DFT (r2SCAN) gives tetragonal In2NZr6 [No. 123] (+1% uniaxial strain along [110]) an average transverse strain of -0.374 %.